Simulation summary

Q: What does MACE-MPA-0 (machine-learned potential) give for hexagonal Zr-Ir-Pd-Al compound Zr3Ir2PdAl3 [P-62m]?
A: The lowest optical phonon frequency at Γ (imaginary shown as negative) is 93.06 cm⁻¹.